DFT results

r2SCAN+U run on PuK3Rb3Br8 in R-3m, rhombohedral finished: average Bader charge of Rb = 0.85 e, average Bader charge of K = 0.85 e, average Bader charge of Pu = 1.50 e, average Bader charge of Br = -0.82 e
r²SCAN run on In2IrBa3 in C2/c, monoclinic finished: plasma frequency ωp = 2.07 eV, rms Fermi velocity ⟨v_F²⟩^(1/2) = 2.90 ×10⁵ m/s, λ × ρ0 = 35.9 ×10⁻¹⁶ Ω m², lowest plasma frequency ωp = 1.38 eV, largest principal plasma frequency = 2.90 eV, ρ × λ (best axis) = 20.0 ×10⁻¹⁶ Ω m²